Formula  Functional  Remark  Calculated Tauc gap [eV]  Refractive index at 633 nm
a-Hf0.6Al0.26La0.14O1.8  r2SCAN with HSE06's shift  a learned potential made the glass  5.74  1.995